Computed values

NaNi$_3$O$_6$ [C2/m], element: Ni by PBEsol+U+V (U and V by linear response) -> largest moment of an atom by PBEsol+U+V 1.02 μB
CuCr2O7 [C2], element: Cu by PBEsol+U+V (U and V by linear response) -> largest moment of an atom by PBEsol+U+V 0.76 μB